Computed values

We ran DFT-HSE06 on the Li_Zn defect (site 1 of 2) in HgMgTe4Zn2 (space group I-4, No. 82) (substituted fraction x = 1/8) and found that its computed widest DOS gap near the Fermi level E_F is 1.784 eV and its computed electronic gap between occupied and empty levels is 0.000 eV.